Calculated properties

| Compound | Symmetry | Case | Theory | Remark | Result |
|---|---|---|---|---|---|
| NbIrZn | P-62m | Mg substituting for Zn, 1 in 9 | HSE06 | - | DOS within ~0.4 eV of E_F 0.585 states/eV per atom |
| Au3Ag5 (100) | I-4m2, tetragonal | 6.1 Å thick | PBEsol | - | DOS within ~0.2 eV of E_F 0.338 states/eV per atom |
| RuCoNiAl | I-4m2, tetragonal | V_Co^{0} center, supercell of 32 atoms | r2SCAN | - | DOS within ~0.4 eV of E_F 0.650 states/eV per atom; spin polarization near the Fermi level -24.92 %; total magnetic moment per cell 26.57 μ_B; largest single-site spin moment (m_max) 1.966 μ_B |
| MnCu3Al4 (110) | P4/mmm, tetragonal | 8.2 Å thick | HISS | doubtful: it includes the strain energy of another functional's geometry | surface energy 1.0 J m⁻² |